First-principles data

| compound | space group | theory | result |
|---|---|---|---|
| Ba₂SrCo₂O₆ | R3̄m, No. 166 | HSE06 | computed direct band gap 3.60 eV |
| TiVMoAl | F4̄3m, No. 216 | r²SCAN | CIELAB lightness L* 78; CIE 1976 a* coordinate 0.00; CIELAB yellow-blue coordinate b* -2; CIELAB chroma C* 2 |
| TiTaNb | P3m1 | r²SCAN | K_0 153 GPa |
| Sc₃Au₄Al₇ | C2/m, No. 12 | r²SCAN | scandium 3d occupation number per atom 1.9; occupied Sc 3d band centre relative to E_F -1.90 eV; gold 5d occupation number per atom 9.5; occupied Au 5d band centre relative to E_F -6.00 eV; aluminum 3p occupation number per atom 2.4; occupied Al 3p band centre relative to E_F -3.73 eV |
| Sc₆CoNi₅ | Cmmm, No. 65 | r²SCAN | formation energy per atom -0.44 eV per atom |
| Ba₆Mg₂₃In | Fm3̄m, No. 225 | r²SCAN | atomic volume 30.3 A^3/atom |
| C₅H₁₂CuIN₂S | P1̄, No. 2 | r2SCAN+rVV10 shifted to the HSE06 gap | n(0) 1.81; electronic part of the relative permittivity (ε_el) 3.26; refractive index at 589 nm 1.85; Δn(λ → ∞) 0.241; refractive-index anisotropy at 589 nm 0.280; V_d 24 |
| Y₈CTe₃S₃ | R3̄m, No. 166 | r2SCAN+rVV10 | average volume of yttrium atoms by Bader partitioning 18.4 Å^3; average volume of carbon atoms by Bader partitioning 21.9 Å^3; average volume of tellurium atoms by Bader partitioning 41.0 Å^3; average volume of sulfur atoms by Bader partitioning 29.7 Å^3 |